HISS predicts that erbium incorporated on the tin sublattice in stannite Cu₂CdSnS₄ (1 in 4) (remark: doubtful) has a total magnetic moment per cell of 2.75 μB and a maximum atom-resolved spin moment of 3.000 μB.